Computed values

Crystal & Space group & System & Method & Result \\
\hline
CuIr₂Zr₂ & C2/c, #15 & cell parameters taken from Zr₂Co₂Cu & DFT (r2SCAN) & mean nearest-neighbour (NN) spacing 2.558 angstrom; average distance from the Ir site to its 10 nearest neighbors 2.656 angstrom \\
Al₂InO₆Sc & Cm, #8 & cell parameters taken from InGaAl₂O₆ & DFT (r2SCAN) & mean nearest-neighbour (NN) spacing 1.906 angstrom; average distance from the Sc site to its 4 nearest neighbors 1.993 angstrom \\
AlSc₅SnZr & Amm2, #38 & cell parameters taken from MgZrSc₅Sn & DFT (r2SCAN) & mean nearest-neighbour (NN) spacing 3.135 angstrom; average distance from the Al site to its 12 nearest neighbors 3.191 angstrom \\
NiRh₂ & C2/m, #12 & cell parameters taken from Co₂Ni & DFT (r2SCAN) & mean nearest-neighbour (NN) spacing 2.429 angstrom; average distance from the Rh site to its 12 nearest neighbors 2.473 angstrom \\
AgCdSbS4 & I-4 & on the lattice of AgCdPS4 & DFT (r2SCAN) & mean nearest-neighbour (NN) spacing 2.395 angstrom; average distance from the Sb site to its 4 nearest neighbors 2.349 angstrom \\
Sr2NiAuAl4 & Amm2 & -3% biaxial strain in the (001) plane, other dimensions held & DFT (r2SCAN) & mean nearest-neighbour (NN) spacing 2.604 angstrom; shortest Al–X distance (X in the first shell) 2.394 angstrom; distance from aluminum to the furthest atom in its first coordination sphere 2.949 angstrom \\
Mg2CdZnO4 & P3m1 & +2.4% biaxial strain in the (0001) plane, other dimensions held & DFT (r2SCAN) & mean nearest-neighbour (NN) spacing 2.016 angstrom; shortest Zn–X distance (X in the first shell) 1.984 angstrom; distance from zinc to the furthest atom in its first coordination sphere 2.041 angstrom \\
CaCu₃PdZn₂ & Fmm2, #42 & under biaxial strain of +1.6% in the (001) plane, other dimensions fixed & DFT (r2SCAN) & mean nearest-neighbour (NN) spacing 2.557 angstrom; shortest Pd–X distance (X in the first shell) 2.570 angstrom; distance from palladium to the furthest atom in its first coordination sphere 3.076 angstrom \\
AlIn₅P₅Sb & P3m1, #156 & +2% strain along the [11̄00] axis, no transverse cell relaxation & DFT (r2SCAN) & mean nearest-neighbour (NN) spacing 2.542 angstrom; shortest P–X distance (X in the first shell) 2.363 angstrom; distance from phosphorus to the furthest atom in its first coordination sphere 2.595 angstrom \\
WIrCo2 & Cmcm & +1.6% biaxial strain in the (010) plane, other dimensions held & DFT (PBEsol) & mean nearest-neighbour (NN) spacing 2.538 angstrom; shortest W–X distance (X in the first shell) 2.536 angstrom; distance from tungsten to the furthest atom in its first coordination sphere 2.688 angstrom \\
AsBiW & I4/mmm, #139 & cell parameters taken from WSbBi & r2SCAN+rVV10 & mean nearest-neighbour (NN) spacing 2.822 angstrom; average distance from the As site to its 9 nearest neighbors 2.961 angstrom \\
CoIrRu₄Si₂ & P4̄m2, #115 & cell parameters taken from Fe₄IrCoSi₂ & DFT (r2SCAN) & mean nearest-neighbour (NN) spacing 2.425 angstrom; average distance from the Ru site to its first coordination shell 2.601 angstrom \\